Computed values

When K2Sr3Br8 [C2/m, #12] is calculated with r2SCAN+rVV10, the cell volume per atom is 40 A^3/atom.